First-principles data

With r²SCAN+rVV10, we obtain for monoclinic Bi₄InS₇ (Cm) a Fermi-level density of states of 0.38 per eV per atom.